Simulation summary

Na2BaV4N8 (I4/mmm); r2SCAN meta-GGA; magnetic moment per atom: 0.0 μ_B/atom
rhenium disilicide (I4/mmm); r2SCAN meta-GGA; magnetic moment per atom: 0.0 μ_B/atom